compound & symmetry & system & method & remark & result \\
\hline
4H-silicon carbide & - & point defect Fe$_{i}$, lowest formation energy configuration for each q & DD-r2SCAN & not checked against measurements & transition level above valence band (+1/0) 2.06 eV; pressure coefficient of the transition level's height above the valence band (+1/0) 2 meV/GPa; pressure coefficient of the transition level's depth below the conduction band (+1/0) 1 meV/GPa \\
m-hafnium oxide & - & H$_{i}$–H$_{i}$ complex, overall spin moment 1 μB when the defect charge is -1, 0 μB when it is -2, metastable arrangement when it is -2 & r²SCAN & one charge is never the lowest (negative U); the pair isn't bound at some charges; this method missed its lab check & transition level above valence band (-1/-2) 3.12 eV; transition level below conduction band (-1/-2) 1.46 eV \\
α-alumina & - & point defect Ni$_{i}$ & r2SCAN with HSE06 band edges & a lower state may be missing; less sure for a partly filled d or f shell; the host's gap may be too narrow & transition level above valence band (+2/+1) 4.65 eV; transition level below conduction band (+2/+1) 3.46 eV; transition level above valence band (+1/0) 5.81 eV; transition level below conduction band (+1/0) 2.30 eV; transition level above valence band (0/-2) 7.45 eV; transition level below conduction band (0/-2) 0.66 eV \\
IGZO & P2/m, #10 & point defect P$_{O}$, cation-ordered structure, O site coordinated by 2 Ga + 2 Zn (mean distance 2.03 Å), total magnetic moment 1 μB for q = +2 and 0 μB for q = +1 & HISS & one charge is never the lowest (negative U); this method missed its lab check & transition level above valence band (+2/+1) 1.77 eV; transition level below conduction band (+2/+1) 2.27 eV \\
alpha-quartz silica & - & point defect P$_{O}$, net magnetization 0 μB (q = +5), 1 μB (q = +4) & HSE06 & it has rearranged away from the named sites; an unsure charge correction & transition level above valence band (+5/+4) 1.32 eV; transition level below conduction band (+5/+4) 6.50 eV \\
rutile MgF2 & P42/mnm & interstitial P & r2SCAN with HSE06 band edges & a lower state may be missing; the host's gap may be too narrow & transition level above valence band (+1/0) 5.84 eV; transition level below conduction band (+1/0) 3.62 eV; transition level above valence band (0/-1) 6.48 eV; transition level below conduction band (0/-1) 2.98 eV \\
monoclinic arsenic triselenide & - & point defect Mo$_{i}$ & G0W0@r2SCAN + r2SCAN+rVV10 relaxation energies & a lower state may be missing; less sure for a partly filled d or f shell; not converged with the cell's size; not checked against measurements & transition level above valence band (+1/0) 0.98 eV; transition level above valence band (0/-1) 1.42 eV \\
silicon & - & S$_{Si}$–V$_{Si}$ complex, net magnetization 1 μB (q = +1), 0 μB (q = 0) & HISS & the spin is unsure; this method missed its lab check & transition level above valence band (+1/0) 0.91 eV; transition level below conduction band (+1/0) 0.51 eV \\
adsorbed F atom (F_ad) on free-standing monolayer 1T-ZrSe$_2$ & - & - & HSE06 & a shallow level, mostly set by the cell's size; depends on the cell's size; such values missed their lab check & transition level above valence band (0/-1) 0.19 eV; transition level below conduction band (0/-1) 1.02 eV; transition level relative to the vacuum level (0/-1) -5.99 eV \\
orthorhombic yttrium fluoride & Pnma, #62 & point defect Ge$_{Y}$ & r2SCAN with HSE06 band edges & an unsure finite-size correction; the carriers may be the host's own; a charge may not be stable; the host's gap may be too narrow; this method missed its lab check & transition level above valence band (-2/-3) 9.39 eV; transition level below conduction band (-2/-3) 0.86 eV \\
Ge$_4$Se$_3$S & P$\bar{1}$, #2 & point defect Cu$_{Ge}$, ordered alloy, Wyckoff 2i, site coordination 1 S + 2 Se, d$_{avg}$ = 2.53 Å & r2SCAN+rVV10 with HSE06 band edges & less sure for a partly filled d or f shell; may be too deep; only probably shallow; this method missed its lab check & transition level above valence band (0/-1) 0.06 eV; transition level below conduction band (0/-1) 1.40 eV \\
2H-tungsten diselenide & P6$_3$/mmc, #194 & point defect Rh$_{W}$ & DD-RSH-CAM & less sure for a partly filled d or f shell & transition level above valence band (+1/0) 0.49 eV; transition level below conduction band (+1/0) 1.02 eV; transition level above valence band (0/-1) 0.79 eV; transition level below conduction band (0/-1) 0.72 eV \\
zinc-blende GeSi & F-43m & Y on Ge's site & DD-RSH-CAM & not converged with the cell's size; a charge may not be stable; this method missed its lab check & transition level above valence band (+1/0) 0.17 eV; transition level below conduction band (+1/0) 0.84 eV; transition level above valence band (0/-1) 0.22 eV; transition level below conduction band (0/-1) 0.79 eV \\
α-silicon nitride & P31c, #159 & point defect Sb$_{Si}$, substitutional on Wyckoff letter c (multiplicity 6), nitrogen coordination number 4, mean neighbour distance 1.74 Å & HSE06 & a charge may not be stable; the host's gap may be too narrow; this method missed its lab check & transition level above valence band (-1/-2) 5.43 eV; transition level below conduction band (-1/-2) 0.71 eV \\
Y on S's site in free-standing monolayer 2H-WS2 & - & - & HSE06 & such values missed their lab check & transition level above valence band (+1/0) 0.62 eV; transition level below conduction band (+1/0) 1.74 eV; transition level relative to the vacuum level (+1/0) -5.49 eV; transition level above valence band (0/-1) 1.80 eV; transition level below conduction band (0/-1) 0.56 eV; transition level relative to the vacuum level (0/-1) -4.32 eV \\
alpha-beryllium oxide & - & point defect Co$_{i}$ & DD-RSH-CAM & a lower state may be missing; the guest may have taken a host atom's site; less sure for a partly filled d or f shell; the host's gap may be too wide; this method missed its lab check & transition level above valence band (+3/+2) 1.75 eV; transition level below conduction band (+3/+2) 9.92 eV; transition level above valence band (+2/+1) 5.88 eV; transition level below conduction band (+2/+1) 5.80 eV \\
free-standing 2H-MoS$_2$ monolayer containing Sn_Mo beside V_S & - & - & dielectric-dependent range-separated hybrid r2SCAN & such values missed their lab check & transition level above valence band (-1/-2) 2.49 eV; transition level below conduction band (-1/-2) 0.26 eV; transition level relative to the vacuum level (-1/-2) -4.17 eV \\
hafnon (hafnium silicate) & - & point defect Ge$_{Hf}$, lowest formation energy configuration for each q & HSEsol & not checked against measurements & transition level above valence band (0/-2) 4.13 eV; pressure coefficient of the transition level's height above the valence band (0/-2) 61 meV/GPa; pressure coefficient of the transition level's depth below the conduction band (0/-2) -39 meV/GPa \\
m-zirconia & - & point defect C$_{O}$, 4e Wyckoff site with mixed coordination by zirconium (3) and oxygen (1), ⟨d⟩ = 2.21 Å over all neighbours & r2SCAN with HSE06 band edges & the host's gap may be too narrow & transition level above valence band (-1/-2) 3.34 eV; transition level below conduction band (-1/-2) 1.86 eV \\
cubic scandium oxide & - & point defect B$_{i}$ & HSE06 & a lower state may be missing; a charge may not be stable; the host's gap may be too narrow; this method missed its lab check & transition level above valence band (+1/0) 4.61 eV; transition level below conduction band (+1/0) 1.10 eV; transition level above valence band (0/-1) 4.76 eV; transition level below conduction band (0/-1) 0.95 eV \\
adsorbed Sb atom (Sb_ad) on free-standing monolayer 1T-HfSe$_2$ & - & - & r2SCAN+rVV10 & such values missed their lab check & transition level above valence band (+2/+1) 0.01 eV; transition level below conduction band (+2/+1) 0.94 eV; transition level relative to the vacuum level (+2/+1) -5.88 eV; transition level above valence band (+1/0) 0.58 eV; transition level below conduction band (+1/0) 0.37 eV; transition level relative to the vacuum level (+1/0) -5.32 eV \\
tetragonal barium titanate & P4mm, #99 & point defect Sb$_{Ba}$ & HSE06 & the perfect host is probably unstable at 0 K; the host's gap is unsure & transition level above valence band (+3/+1) 0.62 eV; transition level below conduction band (+3/+1) 2.74 eV \\
HfZrO4 & Pc & S on O's site, an ordered alloy, in its lowest form at each charge & DD-r2SCAN & not checked against measurements & transition level above valence band (+2/0) 2.23 eV; pressure coefficient of the transition level's height above the valence band (+2/0) -14 meV/GPa; pressure coefficient of the transition level's depth below the conduction band (+2/0) 27 meV/GPa \\
α-molybdenum ditelluride & - & point defect Zn$_{i}$ & G0W0@r2SCAN + r2SCAN+rVV10 relaxation energies & a lower state may be missing; not converged with the cell's size; not checked against measurements & transition level above valence band (+2/+1) 0.35 eV \\